DFT results

Task: estimate the PET-OMat-S (machine-learned potential) result for substitutional nickel on the iridium site in IrPdGe [P4/nmm] (substituted fraction x = 1/8).
Answer: substitutional energy -0.59 eV

Task: estimate the hybrid DFT (HSE06) result for V substituting for Nb in NbPd2Al3 [P4/mmm] (1 in 4) (remark: doubtful: it includes the strain energy of another functional's geometry).
Answer: substitutional energy 0.42 eV

Task: estimate the BEEF-vdW result for substitutional cadmium on the tin site (4-fold site) in Ca2Pt4ZnSn3 [C222] (substituted fraction x = 1/9) (remark: doubtful: it includes the strain energy of another functional's geometry).
Answer: substitutional energy 0.58 eV

Task: estimate the DFT (r2SCAN) result for Al substituting for Si (next to 4 Ni and 6 V) in VNiSi [P3m1] (1 in 12) (remark: doubtful).
Answer: substitutional energy 0.52 eV